Sc3Zn2In3 (P-62m) was studied in DFT-r2SCAN, where its quadrupole coupling size (Zn) equals 5.08 MHz, its highest NQR line (Zn) equals 1.52 MHz, its field gradient Vzz (In) equals -7.60 ×10²¹ V/m², its field gradient's asymmetry (In) equals 0.19, its quadrupole coupling size (In) equals 142 MHz and its highest NQR line (In) equals 23.6 MHz.